DFT results

Compound, Symmetry, System, Functional, Remark, Result
rutile GeO2, P42/mnm, "(110) surface, 12.5 Å film", HSE06@PBE, -, electron affinity (EA) 6.05 eV
ordered Ge2Sn0.5Si0.5N4, Pm, -, vdW-DF-cx, doubtful: it includes the strain energy of another functional's geometry, formation energy -0.24 eV/atom
(010)-oriented Sb2SeSn2Te4 surface, Cm, 6.1 Å film, DFT-PBE, -, calculated smallest valence-to-conduction band gap at the same k-point 0.509 eV
S2Sn, -, "S-site As in a sheet, 1 in 24", PBE+D3(BJ), -, calculated width of the largest electronic gap close to EF 1.058 eV; calculated occupied-unoccupied gap 0.000 eV